{"compound": "gas-phase electron-impact dissociative ionization NbOBr₂ + e⁻ → Br⁺ + NbOBr + 2e⁻", "method": "B2GP-PLYP-D3(BJ)//ωB97X-D3(BJ)", "remark": "not checked against measurements", "0 K thermochemical threshold energy [eV]": 15.95}
{"compound": "the gas-phase dissociative ionization e⁻ + AlH2(AsH3) → AlH2 + AsH3⁺ + 2 e⁻", "method": "B2GP-PLYP-D3(BJ)//ωB97X-D3(BJ)", "remark": "not checked against measurements", "0 K thermochemical threshold energy [eV]": 10.09}
{"compound": "gas-phase ion-pair formation e⁻ + Ir(EtCp)(CO) → Ir(CO)⁺ + EtCp⁻ + e⁻", "method": "PBE0-D3(BJ)//ωB97X-D3(BJ)", "remark": "not checked against measurements; a ground state's spin is unsure", "0 K thermochemical threshold energy [eV]": 10.20}
{"compound": "gas-phase dissociative electron attachment e⁻ + Ag(Me-amd) → Ag + Me-amd⁻", "system": "Me-amd: N,N'-dimethylacetamidinato", "method": "B2GP-PLYP-D3(BJ)//ωB97X-D3(BJ)", "remark": "not checked against measurements", "0 K thermochemical threshold energy [eV]": 0.25}
{"compound": "the gas-phase dissociative ionization e⁻ + PdCp → Pd⁺ + Cp + 2 e⁻", "method": "B2GP-PLYP-D3(BJ)//ωB97X-D3(BJ)", "remark": "not checked against measurements; a structure keeps a stray imaginary mode", "0 K thermochemical threshold energy [eV]": 10.21}
{"compound": "the gas-phase dissociative ionization e⁻ + CuCl(thf) → CuCl + THF⁺ + 2 e⁻", "system": "thf: tetrahydrofuran", "method": "r2SCAN-D4//ωB97X-D3(BJ)", "remark": "not checked against measurements", "0 K thermochemical threshold energy [eV]": 10.52}
{"compound": "gas-phase dissociative ionization e⁻ + SiHEt2 → SiEt2 + H⁺ + 2 e⁻", "method": "PBE0-D3(BJ)//ωB97X-D3(BJ)", "remark": "not checked against measurements", "0 K thermochemical threshold energy [eV]": 16.52}
{"compound": "the gas-phase ion-pair formation e⁻ + AsH(SiH3) → AsH⁻ + SiH3⁺ + e⁻", "method": "CCSD(T)//ωB97X-D3(BJ)", "remark": "not checked against measurements", "0 K thermochemical threshold energy [eV]": 9.58}
{"compound": "the gas-phase dissociative electron attachment e⁻ + Ni(OH)2 → Ni(OH)⁻ + OH", "method": "r2SCAN-D4//ωB97X-D3(BJ)", "remark": "not checked against measurements; a ground state's spin is unsure", "0 K thermochemical threshold energy [eV]": 3.05}
{"compound": "the gas-phase dissociative ionization e⁻ + Co(C2Me2)(CO)(NO) → Co(C2Me2)(CO) + NO⁺ + 2 e⁻", "system": "C2Me2: 2-butyne", "method": "r2SCAN-D4//ωB97X-D3(BJ)", "remark": "not checked against measurements", "0 K thermochemical threshold energy [eV]": 12.29}
{"compound": "the gas-phase dissociative electron attachment e⁻ + IrO(OH) → IrO + OH⁻", "method": "ωB97M-V//ωB97X-D3(BJ)", "remark": "not checked against measurements; a ground state's spin is unsure", "0 K thermochemical threshold energy [eV]": 2.67}
{"compound": "gas-phase electron-impact dissociative ionization YH₂(OH) + e⁻ → H⁺ + YH(OH) + 2e⁻", "method": "r2SCAN-D4//ωB97X-D3(BJ)", "remark": "not checked against measurements", "0 K thermochemical threshold energy [eV]": 16.49}
{"compound": "electron-induced ion-pair dissociation of gaseous Si₂H₃ into SiH⁺ and SiH₂⁻", "system": "parent molecule: disilenyl radical", "method": "ωB97M-V//ωB97X-D3(BJ)", "remark": "not checked against measurements", "0 K thermochemical threshold energy [eV]": 9.09}
{"compound": "gas-phase dissociative ionization e⁻ + Mg(OEt) → Mg + OEt⁺ (rearranged) + 2 e⁻", "method": "r2SCAN-D4//ωB97X-D3(BJ)", "remark": "not checked against measurements", "0 K thermochemical threshold energy [eV]": 8.99}
{"compound": "electron-induced ion-pair dissociation of gaseous Fe(C₂H₄)(CO)₃ into CO⁺ and Fe(C₂H₄)(CO)₂⁻", "method": "PBE0-D3(BJ)//ωB97X-D3(BJ)", "remark": "not checked against measurements; a ground state's spin is unsure", "0 K thermochemical threshold energy [eV]": 13.69}
{"compound": "gas-phase dissociative electron attachment e⁻ + AuCl(CNMe) → AuCl + CNMe⁻ (as loosely held pieces)", "system": "CNMe: methyl isocyanide", "method": "PBE0-D3(BJ)//ωB97X-D3(BJ)", "remark": "not checked against measurements", "0 K thermochemical threshold energy [eV]": 3.26}